First-principles data

Pt2Al3 (P-3m1), (11-20) facet, 6.3 Å film / HSE06 hybrid DFT (remark: doubtful: it includes the strain energy of another functional's geometry) / surface energy: 1.55 J/m²
Ca3In3Sn2 (Cmcm), (110) facet, 8.7 Å film / DFT (PBEsol) / density of states within about 0.2 eV of the Fermi level: 0.613 states/eV per atom
ZnBi2MnO6 (R3), neutral Bi vacancy (site 2 of 2), 30-atom cell / r2SCAN meta-GGA (remark: doubtful) / theoretical widest gap near the Fermi level: 0.784 eV
BaNi3P2 (C2/m) / HSE06 hybrid DFT (remark: doubtful: it includes the strain energy of another functional's geometry) / formation energy: -0.68 eV per atom
Pt5Zn (P4/mmm), (110) facet, 9.7 Å film / vdW-DF3-opt2 / work function: 5.74 eV
Sr4BiTe3 (Pm-3m) / DFT (PBEsol) / density of states within about 0.4 eV of the Fermi level: 0.478 states/eV per atom
In2GeSiO7 (Cm), lead atom occupying an indium lattice site, 1 in 6 / r2SCAN+rVV10 / net spin moment of the cell: 1 μB / largest spin moment on one atom: 0.195 μB
SrCa2Pd2 (P4/mbm), (100) facet, 15.8 Å film / r2SCAN meta-GGA / mean distance to the nearest neighbour: 2.880 Å / distance between the film's outermost nuclei: 14.40 Å / shortest distance between two atoms: 2.687 Å
Pt4SnGe3Se4 (P1) / DFT-LDA / theoretical band gap: 0.23 eV
CsI2 (C2/m) / HSE06 hybrid DFT / mean distance from I to its nearest neighbour: 3.061 Å
Ba2MgF6 (I4/mmm), (100) facet, 8.0 Å film / r2SCAN meta-GGA / surface energy: 0.58 J/m²
PbO (I4/m), neutral lead self-interstitial, 24-atom cell, Pb-rich / r2SCAN+rVV10 / formation energy: 1.84 eV
Ta3Mo (P-1) / MS-PBEl / density of states within about 0.4 eV of the Fermi level: 1.028 states/eV per atom
Sr2PtAl (R3m), (11-20) surface, 10.8 Å film / MS-B86bl / work function: 2.69 eV
L12 Ag3In, (111) facet, 4.8 Å film / DFT (PBEsol) (remark: doubtful: the k-mesh, or the interpolation on it, may be too coarse) / density of states within about 0.2 eV of the Fermi level: 0.185 states/eV per atom
Sr2Sb2Te (I4/mmm), (101) facet, 8.3 Å film / HSE06 hybrid DFT / electron affinity: 2.36 eV
MnNi3Ga2 (P-3m1), (10-10) surface, 7.0 Å film / DFT (PBEsol) / work function: 4.76 eV
Zr6RuS (P-1) / PBEsol+SOC (remark: doubtful: it includes the strain energy of another functional's geometry) / formation energy: -0.48 eV per atom
Nb13Rh3 (Amm2), gold atom occupying a rhodium lattice site (next to 12 Nb and 2 Rh), 1 in 6 / N12 / density of states within about 0.4 eV of the Fermi level: 0.890 states/eV per atom
La6GeSe5 (C2/m), (010) facet, 19.3 Å film / HISS / work function: 2.31 eV
LiCaMgSiN3 (C2/m), carbon atom occupying a nitrogen lattice site (4-fold site), 1 in 12 / r2SCAN meta-GGA / net spin moment of the cell: 1 μB / largest spin moment on one atom: 0.377 μB
PbSn2SSe2 (I4/mmm), (110) facet, 8.9 Å film / HSE06 hybrid DFT (remark: doubtful: it includes the strain energy of another functional's geometry) / surface energy: 0.20 J/m²
Nb4W5 (I4/mmm) / HSE06 hybrid DFT / density of states within about 0.4 eV of the Fermi level: 0.544 states/eV per atom
TaNb4Fe (C2/m) / r2SCAN meta-GGA / density: 9.923 g/cm³ / mean distance to the nearest neighbour: 2.761 Å / lattice constant a: 10.27 Å / lattice constant b: 3.274 Å / lattice constant c: 6.401 Å / β of the conventional cell: 108.8 °